First-principles data

Al2O3 on InGaZnO4 (both amorphous), Al atom (bonded to 3 O at 1.70 to 1.81 Å and 1 N at 1.86 Å; bonded to the added N; 2.0 Å into the amorphous Al2O3 from the interface) at an O vacancy with added N (charge 0; spin moment 1 μB; 1.4 Å into the amorphous Al2O3 from the interface) in a stack by hybrid DFT (HSE06) (remark: one small model of the interface) => net charge on Al from ground-state IAO population analysis 1.29 e